V$_2$H (divanadium hydride) (space group P4$_2$, #77)
functional: r2SCAN meta-GGA
volume: 10 Å³ per atom